We ran one-shot HSE06 on r²SCAN+rVV10 orbitals and geometries on a freestanding anatase-phase (I41/amd) TiO2 nanosheet with (101) faces and 6 cation layers (2×1 cell, bare, 1 Al on Ti sites and 1 F on O sites per 39 Å² cell, dopants in the second cation layer) (remark: not checked against measurements) and found that its solution energy (taking up corundum and HF and giving off rutile TiO2 and H2O) is -0.277 eV per Al.